Simulation summary

DFT-r2SCAN predicts that a Ge dangling bond (backed by three Ge) with added OH near the interface of HfO2 on Ge(001) (0.6 Å into the Ge from interface 2, the lower (001) face of Ge against HfO2) (remark: one site in one model; shallow levels aren't counted; a lower structure may be missing; the passivant also bonds to other atoms; a nearby site is lower; a lower state of another sort isn't counted; its depth differs with its charge) has a charge state stable for all Fermi levels in the Ge band gap of 0.00 e.

DFT-r2SCAN predicts that vanadium (V, which isn't a vacancy) on Hf's site in HfSiO4 [I41/amd] (charge +1, atom: O with 1 Si at 1.66 Å, 1 V at 1.96 Å and 1 Hf at 2.37 Å, 2.0 Å from the defect) has an O Bader charge q (ground state) of -1.35 e and a defect-induced change in the Bader charge on oxygen of 0.13 e.

r2SCAN ΔSCF predicts that an O atom (neighbours Ga at 1.90 Å (which has 4 O), Zn at 2.06 Å (4 O), In at 2.10 Å (6 O), In at 2.45 Å (6 O); 3.74 Å from the defect) at interstitial H (charge -1; as H on metal; nearest metals Zn at 1.7 Å, In at 1.8 Å, In at 2.8 Å, In at 2.8 Å and Ga at 3.4 Å) in a-InGaZnO (In:Ga:Zn = 3:1:2) (remark: not checked against measurements; a learned potential made the glass; usually not the lowest form at this charge; without the cell's charged background, about 0.2 eV higher per unit of positive charge) has a ΔEB(O 1s) with respect to the pristine-film O average of -0.23 eV.

DD-PBE0 on HSE06 geometries gives Ga on Al's site next to interstitial H in θ-Al2O3 [C2/m] (charge 0, spin 1/2, on the Al site with 4 O at a mean 1.77 Å, about C1 symmetry, nucleus: O with 1 H at 1.49 Å and 3 Al at 1.79 to 1.93 Å, 1.49 Å from the atom with the most spin) (remark: this charge is never the stable one) an isotropic ¹⁷O HFCC of -151 MHz, a ¹⁷O anisotropic hfi parameter (A∥ − a)/2 of -32.3 MHz, a CQ(¹⁷O) of 0.58 MHz and a site spin magnetisation (Voronoi-cell integration) of 0.195 electrons.

transition-state theory on r2SCAN+rVV10 with PBEsol's prefactor predicts that a single Ag atom adsorbed at an A-type, square-microfaceted step of Hf(0001) (remark: this method missed its lab check on barriers; the slab's magnetism may be an artefact) has a downhill hop rate across the step edge, per path, 25 °C of 430 s⁻¹, a downhill hop rate across the step edge, per path, 100 °C of 35000 s⁻¹, a downhill hop rate across the step edge, per path, 250 °C of 5.4e+06 s⁻¹ and a downhill hop rate across the step edge, per path, 400 °C of 8.7e+07 s⁻¹.

DFT-r2SCAN gives an O_{i} center in Nb4N3 [I4/mmm] (another low-energy configuration, O with 6 neighboring Nb, 2.07 Å from the closest Nb site of the perfect crystal) a shortest O-Nb interatomic distance of 2.31 angstrom.

r2SCAN+rVV10 predicts that a Ta atom (in C10H30N5Ta; bonded to 5 N, and to O of the surface) of reacted Ta(NMe2)5 (split into C8H24N4Ta (on Hf and O) and C2H6N (on Hf)) on clean m-HfO2(001) (adsorption density 0.95 nm⁻²) (remark: the surface is metastable, as it has a lower form; includes a rearrangement of the slab; other products may be lower) has a minimum Ta–N bond length of 1.98 angstrom, a longest Ta–N bond of 2.70 angstrom, an adsorbate–surface Ta–O bond length of 2.04 angstrom and a perpendicular height above the outermost heavy atom of the adsorbate-free substrate of 2.1 angstrom.

transition-state theory on HSE06//r2SCAN+rVV10 with r2SCAN+rVV10's prefactor gives one Cr adatom on the clean monoclinic ZrO2(-111) surface (remark: the same calculation in r2SCAN+rVV10 missed its lab check on barriers; assumes that the spin changes freely along the path) a Γ_hop per path in the easiest direction at 25 °C of 1900 s⁻¹, a Γ_hop per path in the easiest direction at 100 °C of 220000 s⁻¹, a Γ_hop per path in the easiest direction at 250 °C of 5.3e+07 s⁻¹ and a Γ_hop per path in the easiest direction at 400 °C of 1.1e+09 s⁻¹.

r2SCAN+rVV10 on rev-vdW-DF2 geometries predicts that an ordered monolayer of the phosphonic acid C6H2F5O3P (R-PO(OH)2 → RPO3H* + ½ H2, R = pentafluorophenyl) on Ag(111) (clean surface) (areal density 2.78 nm⁻², 1-molecule supercell) (remark: this kind of calculation missed its lab check; such changes were mostly too negative) has an overlayer-induced change in work function ΔW of 0.72 eV.

DFT-r2SCAN predicts that a Zn atom (bonded to 4 O; 2.63 Å from the defect) at interstitial H (charge +1; as a hydroxyl; nearest metals Ga at 2.4 Å, Zn at 2.6 Å, In at 3.0 Å, Ga at 3.1 Å and Zn at 3.3 Å) in a-InGaZnO (In:Ga:Zn = 1:3:2) (remark: such values missed their lab check; a learned potential made the glass) has a ⁶⁷Zn quadrupole coupling constant (C_Q) of 14.5 MHz and a quadrupole asymmetry parameter η of 0.47.

HSE06 on r2SCAN geometries predicts that an O atom (bonded to 1 Ga and 2 Zn; 2.98 Å from the defect) at an O vacancy with one H 2.2 Å away (charge -1; as H on metal; the missing O was bonded to 1 Ga and 3 Zn; the metals nearest to the vacant site are Zn at 1.5 Å, Zn at 1.9 Å, Zn at 2.1 Å, Ga at 2.3 Å and Ga at 3.4 Å) in a-GaZnO (Ga:Zn = 1:1) (remark: such values missed their lab check; a learned potential made the glass; the structure isn't a minimum in HSE06; metals trap two of the electrons) has a C_Q(¹⁷O) of 4.85 MHz.

rev-vdW-DF2 gives the reaction Ru(CH2CHCHCH2)(CO)3* → Ru(CH2CHCHCH)(CO)3* + H* on Ru(0001) precovered with 7.5 NH per nm² (1.59 nm² cell) (remark: the layer has a lower arrangement that the search missed) a breaking C-H bond distance at the TS of 1.63 angstrom, an imaginary frequency of the transition state (magnitude, rigid slab) of 717 cm-1, a Q_ads^TS (Bader, net) of -1.49 e and a ZPE correction to Ea,fwd of -0.17 eV.

rev-vdW-DF2 predicts that substitutional Ta at a site 5.2 Å below the Mo(111) surface (remark: this method missed its lab check on pure metals) has an E_f(Ta_Mo) with respect to solid Ta and Mo of -0.36 eV.

RPBE ΔSCF on r2SCAN+rVV10 geometries predicts that a C atom (bonded to 3 H and Pt; one of 2 alike) of intact adsorbed Pt(MeCp)Me3 on adsorbate-free Rh (111) facet (adsorption density 1.01 nm⁻²) (remark: not checked against measurements; partly dissociated, with a bond stretched by over 18%) has a C 1s XPS chemical shift vs. C bonded to 3 H and Pt in gas-phase (MeCp)PtMe3 (adsorbate-free surface work function added) of -1.07 eV.

PBEsol on r2SCAN geometries gives a Fe_{N} center in TiTaN2 [I4_1/amd] (ordered alloy) (remark: not checked against measurements) a dissolution energy of Fe with bulk Fe and N2 as reference states of 5.46 eV.

RPBE//rev-vdW-DF2 predicts that the CHCO* fragmentation step giving CH* + CO* on an Ir(100) slab (remark: not checked against measurements) has a ΔE of reaction with adsorbates at infinite separation of -1.40 eV.

LAK on r2SCAN geometries gives an H atom (neighbours Zn at 1.66 Å (which has 2 O), In at 1.79 Å (5 O); nearest O at 2.62 and 2.64 Å) at an O vacancy with one H 3.0 Å away (charge 0; as H on metal; the missing O was bonded to 2 In and 2 Zn; the metals nearest to the vacant site are In at 1.8 Å, Zn at 2.1 Å, Zn at 2.1 Å, Zn at 2.5 Å and Zn at 3.4 Å) in amorphous In-Ga-Zn oxide (In:Ga:Zn = 2:1:3) (remark: not checked against measurements; a learned potential made the glass; the structure isn't a minimum in HSE06; this form is never the stable one in HSE06) an isotropic part of the ¹H hyperfine tensor of 18.8 MHz, a principal value of A(¹H) with the smallest magnitude of 17.1 MHz, a principal ¹H hyperfine coupling constant of intermediate magnitude of 17.6 MHz and a largest-magnitude eigenvalue of the ¹H hyperfine matrix of 21.6 MHz.

r2SCAN on HSE06 geometries gives a Zn_{Ti} center in anatase TiO2 [I4_1/amd] (charge -1, spin 1/2, about C2v symmetry, nucleus: Ti with 6 O at 1.84 to 2.07 Å, 2.07 Å from the atom with the most spin, mean of 2 alike) (remark: this charge is never the stable one; in a test radical the isotropic part was over 25% off the all-electron value) a ⁴⁷Ti Fermi contact term a_iso of 4.97 MHz and an axial component of the ⁴⁷Ti hyperfine tensor, (A∥ − a_iso)/2 of -0.23 MHz.

LDA on r2SCAN+rVV10 geometries gives a ferroelectric o-phase (Pca21) Hf0.5Zr0.5O2 (001) layer between two grounded O-terminated IrO2 (100) contacts (8 cation planes thick, ordered alloy, rutile IrO2 strained to fit the film, abrupt single-domain model, polarization counted from cubic fluorite, with 1/2 N added for each outermost cation at its top interface, polarized toward the top interface) (remark: not checked against measurements) an out-of-plane electric field in the film (negative when opposite to the polarization) of -4.1 MV/cm.

RPBE predicts that a lone F ad-atom on Al(100) (remark: not checked against measurements) has an E_ads (vs. isolated atom, negative = bound) of -4.904 eV.

r2SCAN with a full core hole predicts that an O atom (neighbours Zn at 1.87 Å (which has 4 O), Ga at 1.92 Å (6 O), In at 2.03 Å (6 O)) in a-InGaZnO (In:Ga:Zn = 3:1:1) (no defects, quench #8, broadening = 1 eV, energy calibrated to expt. ZnO peak) (remark: not checked against measurements; a learned potential made the glass) has a cross section at the 1st of 4 maxima in the O K-edge NEXAFS spectrum of 0.88 Mb, an O K-edge absorption cross section at the 2nd of 4 peaks of 0.83 Mb, an oxygen K-edge X-ray absorption cross section at peak 3 of 4 of 0.80 Mb and an O K-edge XAS intensity at the top of peak 4 of 4 (as a cross section) of 0.89 Mb.

LAK on r2SCAN geometries gives an H atom (no metal; nearest O at 2.44 and 2.65 Å; H at 0.748 Å) at an O vacancy with two H 2.4 and 2.7 Å away (charge +1; as H2; the missing O was bonded to 1 In, 1 Ga and 1 Zn; the metals nearest to the vacant site are Ga at 2.0 Å, Zn at 2.0 Å, In at 2.9 Å, Ga at 3.1 Å and Ga at 3.2 Å) in amorphous In-Ga-Zn oxide (In:Ga:Zn = 1:2:1) (remark: not checked against measurements; a learned potential made the glass; this form is never the stable one in HSE06) an isotropic part of the ¹H hyperfine tensor of 45.3 MHz, a principal value of A(¹H) with the smallest magnitude of 42.7 MHz, a principal ¹H hyperfine coupling constant of intermediate magnitude of 44.5 MHz and a largest-magnitude eigenvalue of the ¹H hyperfine matrix of 48.7 MHz.

DFT-HSE06 gives the Ga_{Al}–Vac_{N} center in 2H-AlN (M_tot = 0 μ_B at q = +1, M_tot = 1 μ_B at q = 0) (remark: such barriers missed their lab check, and real ones can be far lower) a non-radiative electron-capture barrier by Marcus theory, starting from charge state +1 of 0.13 eV.

binary-encounter-Bethe (BEB) theory on G0W0 levels//ωB97X-D3(BJ) predicts that gaseous HfCl3(OMe) (name: trichloro(methoxo)hafnium) (remark: not checked against measurements) has a total cross section for ionization by electron impact at 100 eV of 18.1 Å², a total cross section for ionization by electron impact at 200 eV of 14.2 Å², a total cross section for ionization by electron impact at 500 eV of 8.31 Å² and a total cross section for ionization by electron impact at 1000 eV of 5.02 Å².